Computed values

When As3B2GaInSb [#1] is calculated with MACE-MPA-0 (machine-learned potential), the shear modulus (Hill average) is 23.98 GPa, the Young's modulus (Hill average) is 63.86 GPa, the highest zone-centre vibration of the computed cell is 394.8 cm⁻¹, the energy of mixing from In2B2As3Sb and Ga2B2As3Sb in the Cm structure is 13.30 meV/atom, the Poisson's ratio (Hill average) is 0.331 and the Vickers hardness (empirical estimate) is 3.621 GPa.
When BaFeNiO8P2 [#146] is calculated with CHGNet 0.3.0 (machine-learned potential), the shear modulus (Hill average) is 28.21 GPa, the Young's modulus (Hill average) is 72.71 GPa, the highest zone-centre vibration of the computed cell is 1064 cm⁻¹, the energy of mixing from BaFe2P2O8 and BaNi2P2O8 in the R-3 structure is -10.27 meV/atom, the Poisson's ratio (Hill average) is 0.289 and the longitudinal speed of sound in a polycrystal is 4.638 km/s.
When Hf7In4Nb [#8] is calculated with MACE-MPA-0 (machine-learned potential), the shear modulus (Hill average) is 45.39 GPa, the Young's modulus (Hill average) is 120.0 GPa, the highest zone-centre vibration of the computed cell is 148.1 cm⁻¹, the Poisson's ratio (Hill average) is 0.321, the longitudinal speed of sound in a polycrystal is 3.856 km/s and the transverse speed of sound in a polycrystal is 1.978 km/s.
When AsBa2InSn [#11] is calculated with MACE-MPA-0 (machine-learned potential), the shear modulus (Hill average) is 11.38 GPa, the Young's modulus (Hill average) is 29.10 GPa, the Poisson's ratio (Hill average) is 0.279, the longitudinal speed of sound in a polycrystal is 2.722 km/s, the transverse speed of sound in a polycrystal is 1.507 km/s and the elastic Debye temperature is 147.8 K.
We ran PET-OMAD-S (machine-learned potential) on IrLaP2Ru [#129] and found that its shear modulus (Hill average) is 65.07 GPa, its Young's modulus (Hill average) is 171.3 GPa, its elastic constant C11 is 249.6 GPa, its elastic constant C12 is 148.7 GPa, its elastic constant C13 is 98.33 GPa and its elastic constant C33 is 221.1 GPa.
We ran DFT-PBEsol on KNa2P [#59] and found that its shear modulus (Hill average) is 10.76 GPa, its Young's modulus (Hill average) is 26.74 GPa, its Poisson's ratio (Hill average) is 0.243, its longitudinal speed of sound in a polycrystal is 4.257 km/s and its transverse speed of sound in a polycrystal is 2.480 km/s.
When Al7CoCu2Rh [#5] is calculated with PET-OMat-S (machine-learned potential), the shear modulus (Hill average) is 56.89 GPa, the Young's modulus (Hill average) is 146.6 GPa, the highest zone-centre vibration of the computed cell is 400.1 cm⁻¹, the energy of mixing from Cu2Co2Al7 and Cu2Rh2Al7 in the C2/m structure is 4.027 meV/atom, the Poisson's ratio (Hill average) is 0.288 and the longitudinal speed of sound in a polycrystal is 6.119 km/s.
We ran DFT (r2SCAN) on Y2Co3Rh [R-3m] (remark: not the ground state; doubtful) and found that its shear modulus (Hill average) is 36.39 GPa, its Young's modulus (Hill average) is 99.28 GPa, its elastic constant C11 is 197.7 GPa, its elastic constant C12 is 115.3 GPa, its elastic constant C13 is 80.12 GPa and its elastic constant C33 is 163.3 GPa.
We ran MACE-MPA-0 (machine-learned potential) on AgCu3Ga4O8 [#166] and found that its shear modulus (Hill average) is 49.24 GPa, its Young's modulus (Hill average) is 131.2 GPa, its elastic constant C11 is 190.8 GPa, its elastic constant C12 is 71.52 GPa, its elastic constant C13 is 80.64 GPa and its elastic constant C33 is 386.2 GPa.
We ran PET-OMat-S (machine-learned potential) on CrGe3Ti4 [#140] and found that its shear modulus (Hill average) is 79.82 GPa, its Young's modulus (Hill average) is 201.7 GPa, its elastic constant C11 is 276.7 GPa, its elastic constant C12 is 100.1 GPa, its elastic constant C13 is 64.01 GPa and its elastic constant C33 is 270.8 GPa.
We ran MACE-MPA-0+D3(BJ) (machine-learned potential) on CaHgO2 [C2/m] and found that its shear modulus (Hill average) is 14.32 GPa, its Young's modulus (Hill average) is 40.30 GPa, its Poisson's ratio (Hill average) is 0.407, its longitudinal speed of sound in a polycrystal is 3.758 km/s, its transverse speed of sound in a polycrystal is 1.485 km/s and its elastic Debye temperature is 193.2 K.
We ran PET-OMat-S (machine-learned potential) on Ag8Mn [#139] and found that its shear modulus (Hill average) is 23.15 GPa, its Young's modulus (Hill average) is 63.59 GPa, its elastic constant C11 is 122.2 GPa, its elastic constant C12 is 52.86 GPa, its elastic constant C13 is 77.10 GPa and its elastic constant C33 is 96.27 GPa.